| Crystal | System | Method | Remark | Entropy change from crystal to vapour at 298 K and a pressure of 1 bar [J/(mol K)] |
|---|---|---|---|---|
| 1/2 Yb2(C5H5)4(NH2)2(s) → YbC10H12N(g) | molecular crystal, space group I222 | rev-vdW-DF2 | this method missed its lab check on differences between like compounds; probably too high, as the crystal has no thermal expansion or disorder | 223 |